Calculated properties

Q: What does r2SCAN give for Li5CmO5 (space group C2/m)?
A: The size of the spin moment μS per curium atom with spin-orbit interaction included is 4.69 μB, the magnitude of the O spin magnetic moment with spin-orbit coupling is 0.09 μB and the total spin magnetic moment with spin-orbit coupling is 4.87 μB per formula unit.

Q: What does r2SCAN+U+rVV10 give for RbPb₂VCl₈ (space group P2/m)?
A: The magnitude of the V spin magnetic moment with spin-orbit coupling is 1.76 μB.

Task: estimate the r2SCAN result for BiRuO₄ (space group P2₁/c).
Answer: magnitude of the Ru spin magnetic moment with spin-orbit coupling 1.24 μB

Q: What does r2SCAN+U give for Bi₂ZnVO₆ (space group Cm)?
A: The magnitude of the V spin magnetic moment with spin-orbit coupling is 0.72 μB.

Task: estimate the r2SCAN result for RbIrWO₆ (space group Imma).
Answer: magnitude of the Ir spin magnetic moment with spin-orbit coupling 0.53 μB

Task: estimate the r2SCAN+rVV10 result for K₂AcNpSe₄ (space group P2/m).
Answer: magnitude of the Np spin magnetic moment with spin-orbit coupling 3.63 μB

Q: What does r2SCAN give for Ti4Pt5Zn (space group P4/mmm)?
A: The magnitude of the Ti spin magnetic moment with spin-orbit coupling is 0.57 μB.

Q: What does r2SCAN give for V₃WMn₄ (space group Pmmm)?
A: The magnitude of the V spin magnetic moment with spin-orbit coupling is 2.00 μB, the magnitude of the W spin magnetic moment with spin-orbit coupling is 0.80 μB and the total spin magnetic moment with spin-orbit coupling is 1.83 μB per formula unit.

Task: estimate the r2SCAN result for Sr₂CaPaO₆ (space group P2₁/c).
Answer: magnitude of the O spin magnetic moment with spin-orbit coupling 0.12 μB and total spin magnetic moment with spin-orbit coupling 0.80 μB per formula unit

Task: estimate the r2SCAN+rVV10 result for NpBi (space group Fm-3m).
Answer: magnitude of the Np spin magnetic moment with spin-orbit coupling 3.70 μB and total spin magnetic moment with spin-orbit coupling 3.87 μB per formula unit

Task: estimate the r2SCAN result for K₄NaPu₃O₈ (space group R3̄m).
Answer: magnitude of the Pu spin magnetic moment with spin-orbit coupling 3.69 μB and total spin magnetic moment with spin-orbit coupling 12.54 μB per formula unit

Q: What does r2SCAN give for FeCr₂Te₄ (space group C2/m)?
A: The magnitude of the Fe spin magnetic moment with spin-orbit coupling is 3.22 μB, the magnitude of the Cr spin magnetic moment with spin-orbit coupling is 3.29 μB and the total spin magnetic moment with spin-orbit coupling is 9.74 μB per formula unit.

Task: estimate the r2SCAN+U result for Ca₂VWO₆ (space group I4/m).
Answer: magnitude of the V spin magnetic moment with spin-orbit coupling 1.45 μB and magnitude of the W spin magnetic moment with spin-orbit coupling 0.40 μB

Q: What does r2SCAN+rVV10 give for PaHI₂ (space group R3m)?
A: The magnitude of the Pa spin magnetic moment with spin-orbit coupling is 1.11 μB and the total spin magnetic moment with spin-orbit coupling is 1.94 μB per formula unit.

Task: estimate the r2SCAN result for Hf₅Co₄Ru (space group P4/mmm).
Answer: magnitude of the Hf spin magnetic moment with spin-orbit coupling 0.14 μB, magnitude of the Co spin magnetic moment with spin-orbit coupling 1.45 μB and total spin magnetic moment with spin-orbit coupling 4.01 μB per formula unit

Q: What does r2SCAN give for TaMnIr₂ (space group P4/mmm)?
A: The magnitude of the Mn spin magnetic moment with spin-orbit coupling is 3.45 μB.

Q: What does r2SCAN give for TiNiIrAl (space group F4̄3m)?
A: The magnitude of the Ni spin magnetic moment with spin-orbit coupling is 0.74 μB.

Task: estimate the r2SCAN+U result for CaCoTeO₆ (space group C2).
Answer: magnitude of the Co spin magnetic moment with spin-orbit coupling 0.91 μB and total spin magnetic moment with spin-orbit coupling 1.00 μB per formula unit

Task: estimate the r2SCAN+rVV10 result for Ti₂At₃Cl₃ (space group P6̄2m).
Answer: magnitude of the Ti spin magnetic moment with spin-orbit coupling 0.61 μB

Task: estimate the r2SCAN result for BiU₂N₂ (space group I4/mmm).
Answer: magnitude of the Bi spin magnetic moment with spin-orbit coupling 0.16 μB, magnitude of the U spin magnetic moment with spin-orbit coupling 1.30 μB and total spin magnetic moment with spin-orbit coupling 3.01 μB per formula unit

Task: estimate the r2SCAN result for Mn2Co4GaSn (space group R-3m).
Answer: magnitude of the Mn spin magnetic moment with spin-orbit coupling 3.17 μB, magnitude of the Co spin magnetic moment with spin-orbit coupling 1.02 μB and total spin magnetic moment with spin-orbit coupling 9.79 μB per formula unit

Task: estimate the r2SCAN result for Ti₂CoIr (space group P4/mmm).
Answer: magnitude of the Co spin magnetic moment with spin-orbit coupling 1.66 μB and total spin magnetic moment with spin-orbit coupling 1.75 μB per formula unit

Task: estimate the r2SCAN+U result for Ac₂MgFeO₆ (space group C2/m).
Answer: magnitude of the Fe spin magnetic moment with spin-orbit coupling 3.33 μB and total spin magnetic moment with spin-orbit coupling 4.00 μB per formula unit

Q: What does r2SCAN give for Ta2Co2RuIrZn2 (space group P-4m2)?
A: The magnitude of the Ru spin magnetic moment with spin-orbit coupling is 0.19 μB and the total spin magnetic moment with spin-orbit coupling is 0.13 μB per formula unit.

Q: What does r2SCAN give for Na3Cr2PaS6 (space group C2/m)?
A: The magnitude of the Cr spin magnetic moment with spin-orbit coupling is 3.36 μB, the magnitude of the Pa spin magnetic moment with spin-orbit coupling is 0.52 μB and the total spin magnetic moment with spin-orbit coupling is 7.94 μB per formula unit.

Task: estimate the r2SCAN result for GaNpO (space group Pmmn).
Answer: magnitude of the Np spin magnetic moment with spin-orbit coupling 3.22 μB and total spin magnetic moment with spin-orbit coupling 4.15 μB per formula unit

Q: What does r2SCAN+U give for AcMnO₄ (space group I4₁/amd)?
A: The magnitude of the Mn spin magnetic moment with spin-orbit coupling is 1.54 μB.

Task: estimate the r2SCAN result for NiPt (space group P4/nmm).
Answer: magnitude of the Ni spin magnetic moment with spin-orbit coupling 0.86 μB, magnitude of the Pt spin magnetic moment with spin-orbit coupling 0.20 μB and total spin magnetic moment with spin-orbit coupling 0.99 μB per formula unit

Q: What does r2SCAN give for Ni₈Pt₆Ga (space group P1̄)?
A: The magnitude of the Pt spin magnetic moment with spin-orbit coupling is 0.29 μB and the total spin magnetic moment with spin-orbit coupling is 7.61 μB per formula unit.

Q: What does r2SCAN give for Ca₂AgPuO₆ (space group C2/m)?
A: The magnitude of the Pu spin magnetic moment with spin-orbit coupling is 1.09 μB.

Task: estimate the r2SCAN result for CoRhIr₆ (space group P4/mmm).
Answer: magnitude of the Co spin magnetic moment with spin-orbit coupling 1.97 μB

Q: What does r2SCAN+U give for RbNpWO₆ (space group Imma)?
A: The magnitude of the Np spin magnetic moment with spin-orbit coupling is 1.68 μB.